r2SCAN run on tetragonal Pt2CdZnGa2 (P4/nmm) finished: shear modulus = 15 GPa, Young's modulus = 44 GPa
r²SCAN+rVV10 run on tetragonal Ca2Cr2Ge2C (I4/mmm) finished: shear modulus = 61 GPa, Young's modulus = 146 GPa